With LAK on r²SCAN geometries, we obtain for an In atom (neighbours O at 2.12, 2.13, 2.22, 2.27 and 2.44 Å; H at 1.88 Å; nearest metal In at 3.14 Å; 1.88 Å from the defect) at an O vacancy holding one H (charge +1; as H on metal; the missing O was bonded to 4 In; nearest metals In at 2.0 Å, In at 2.4 Å, In at 2.5 Å, In at 2.6 Å and In at 3.2 Å) in amorphous In-Ga-O with In:Ga = 3:1 (remark: such values missed their lab check, which had only other elements; a learned potential made the glass) a quadrupole coupling constant C_Q of ¹¹⁵In of -249 MHz and an EFG asymmetry parameter η of 0.11.

With LAK on r²SCAN geometries, we obtain for an In atom (bonded to 5 O; 3.46 Å from the defect) at an O vacancy holding one H (charge +1; as H on metal; the missing O was bonded to 3 In and 1 Zn; nearest metals Zn at 2.0 Å, In at 2.2 Å, In at 2.2 Å, In at 2.7 Å and Zn at 3.3 Å) in amorphous In-Zn-O with In:Zn = 1:1 (remark: such values missed their lab check, which had only other elements; a learned potential made the glass) a quadrupole coupling constant C_Q of ¹¹⁵In of 227 MHz.

With DFT-r2SCAN, we obtain for an In atom (bonded to 4 O and 1 H; to 5 O without the defect; 1.90 Å from the defect) at an O vacancy holding one H (charge +1; as H on metal; the missing O was bonded to 1 In, 1 Ga and 1 Zn; nearest metals Zn at 1.9 Å, In at 2.1 Å, Ga at 2.7 Å, Zn at 3.4 Å and Zn at 3.4 Å) in a-InGaZnO4 at a low density of 5.53 g/cm³ (remark: such values missed their lab check, which had only other elements; a learned potential made the glass; includes a lasting rearrangement of the glass) a quadrupole coupling constant C_Q of ¹¹⁵In of -267 MHz and an EFG asymmetry parameter η of 0.85.

With DFT-r2SCAN, we obtain for an In atom (neighbours O at 2.03, 2.07, 2.09, 2.16 and 2.25 Å; nearest metal In at 3.15 Å; 2.83 Å from the defect) at interstitial H (charge +1; as a hydroxyl; nearest metals In at 2.6 Å, Ga at 2.8 Å, In at 2.8 Å, Ga at 3.0 Å and Ga at 3.0 Å) in amorphous In-Ga-O with In:Ga = 1:1 (remark: such values missed their lab check, which had only other elements; a learned potential made the glass) a quadrupole coupling constant C_Q of ¹¹⁵In of 342 MHz and an EFG asymmetry parameter η of 0.73.

Calculations on an In atom (bonded to 6 O at 2.12 to 2.24 Å) in amorphous In-Ga-Zn oxide (In:Ga:Zn = 4:1:1) (defect-free, quenched sample 2) with DFT-r2SCAN (remark: such values missed their lab check, which had only other elements; a learned potential made the glass) yield a quadrupole coupling constant C_Q of ¹¹⁵In of 139 MHz and an EFG asymmetry parameter η of 0.05.

With LAK on r²SCAN geometries, we obtain for an In atom (bonded to 6 O; 3.98 Å from the defect) at an O vacancy (charge 0; the missing O was bonded to 1 In and 2 Ga; nearest metals Ga at 1.3 Å, Ga at 1.6 Å, In at 2.2 Å, In at 3.4 Å and Ga at 3.4 Å) in a-In–Ga–Zn–O with cation ratio In:Ga:Zn = 1:4:1 (remark: such values missed their lab check, which had only other elements; a learned potential made the glass) a quadrupole coupling constant C_Q of ¹¹⁵In of -139 MHz.

Calculations on an In atom (bonded to 5 O at 2.05 to 2.44 Å) in a-In–Ga–Zn–O with cation ratio In:Ga:Zn = 1:3:6 (non-defective cell, melt-quench realization 3) with r²SCAN with semicore states (remark: such values missed their lab check, which had only other elements; a learned potential made the glass) yield a quadrupole coupling constant C_Q of ¹¹⁵In of -400 MHz.

With DFT-r2SCAN, we obtain for an In atom (bonded to 6 O at 2.06 to 2.57 Å) in amorphous In2O3 (non-defective cell, melt-quench realization 3) (remark: such values missed their lab check, which had only other elements; a learned potential made the glass) a quadrupole coupling constant C_Q of ¹¹⁵In of -280 MHz and an EFG asymmetry parameter η of 0.55.

Calculations on an In atom (bonded to 4 O; to 5 O without the defect; 2.47 Å from the defect) at an O vacancy (charge +2; the missing O was bonded to 2 In and 2 Zn; nearest metals In at 2.5 Å, Zn at 2.6 Å, Zn at 2.6 Å, Zn at 2.6 Å and In at 2.7 Å) in a-In–Ga–Zn–O with cation ratio In:Ga:Zn = 5:1:6 with LAK on r²SCAN geometries (remark: such values missed their lab check, which had only other elements; a learned potential made the glass) yield a quadrupole coupling constant C_Q of ¹¹⁵In of 381 MHz.

Calculations on an In atom (bonded to 4 O; to 5 O without the defect; 2.49 Å from the defect) at an O vacancy (charge +2; the missing O was bonded to 1 In and 2 Ga; nearest metals Ga at 2.3 Å, In at 2.5 Å, Ga at 2.6 Å, In at 3.1 Å and In at 3.6 Å) in a-In–Ga–Zn–O with cation ratio In:Ga:Zn = 2:1:1 with HSE06 on r²SCAN geometries (remark: such values missed their lab check, which had only other elements; a learned potential made the glass) yield a quadrupole coupling constant C_Q of ¹¹⁵In of -177 MHz.

With LAK on r²SCAN geometries, we obtain for an In atom (with a share of the trapped electrons; neighbours O at 2.10, 2.19, 2.30, 2.37 and 2.59 Å; nearest metal In at 2.90 Å; 1.7 Å from the defect) at an O vacancy (charge 0; the missing O was bonded to 2 In and 1 Ga; nearest metals In at 1.7 Å, In at 1.8 Å, Ga at 2.2 Å, In at 3.6 Å and Zn at 3.8 Å) in amorphous In-Ga-Zn oxide (In:Ga:Zn = 10:1:1) (remark: such values missed their lab check, which had only other elements; a learned potential made the glass; it may ionize in a larger cell) a quadrupole coupling constant C_Q of ¹¹⁵In of -362 MHz and an EFG asymmetry parameter η of 0.73.

Calculations on an In atom (bonded to 6 O; 3.91 Å from the defect) at interstitial H (charge -1; as H on metal; nearest metals Zn at 1.6 Å, Zn at 1.9 Å, Zn at 2.6 Å, Ga at 2.8 Å and Zn at 3.2 Å) in a-In–Ga–Zn–O with cation ratio In:Ga:Zn = 1:1:2 with DFT-r2SCAN (remark: such values missed their lab check, which had only other elements; a learned potential made the glass; usually not the lowest form at this charge) yield a quadrupole coupling constant C_Q of ¹¹⁵In of -295 MHz and an EFG asymmetry parameter η of 0.52.

With DFT-r2SCAN, we obtain for an In atom (bonded to 6 O; 3.05 Å from the defect) at an O vacancy holding one H (charge -1; as H on metal; the missing O was bonded to 2 In and 2 Ga; nearest metals In at 2.0 Å, In at 2.3 Å, Ga at 2.3 Å, Ga at 2.3 Å and In at 2.9 Å) in a-In–Ga–Zn–O with cation ratio In:Ga:Zn = 3:2:1 (remark: such values missed their lab check, which had only other elements; a learned potential made the glass; it may ionize in a larger cell; metals trap two of the electrons, and in HSE06 such forms are almost never as stable as charge +1) a quadrupole coupling constant C_Q of ¹¹⁵In of -307 MHz and an EFG asymmetry parameter η of 0.85.

Calculations on an In atom (bonded to 5 O; 3.15 Å from the defect) at an O vacancy holding two H (charge +2; as one H on metal and a hydroxyl; the missing O was bonded to 3 In and 1 Ga; nearest metals In at 2.1 Å, Ga at 2.1 Å, In at 2.4 Å, In at 2.6 Å and In at 3.3 Å) in amorphous In-Ga-O with In:Ga = 2:1 with LAK on r²SCAN geometries (remark: such values missed their lab check, which had only other elements; a learned potential made the glass) yield a quadrupole coupling constant C_Q of ¹¹⁵In of 230 MHz.

Calculations on an In atom (bonded to 6 O at 2.09 to 2.39 Å) in amorphous In-Ga-Zn oxide (In:Ga:Zn = 2:2:1) (defect-free, quenched sample 6) with DFT-r2SCAN (remark: such values missed their lab check, which had only other elements; a learned potential made the glass) yield a quadrupole coupling constant C_Q of ¹¹⁵In of 225 MHz and an EFG asymmetry parameter η of 0.68.

With LAK on r²SCAN geometries, we obtain for an In atom (bonded to 6 O; 3.57 Å from the defect) at an O vacancy (charge +2; the missing O was bonded to 2 In and 1 Zn; nearest metals Zn at 2.1 Å, In at 2.2 Å, In at 2.3 Å, In at 3.3 Å and Zn at 3.5 Å) in a-In–Ga–Zn–O with cation ratio In:Ga:Zn = 2:1:3 (remark: such values missed their lab check, which had only other elements; a learned potential made the glass) a quadrupole coupling constant C_Q of ¹¹⁵In of 132 MHz.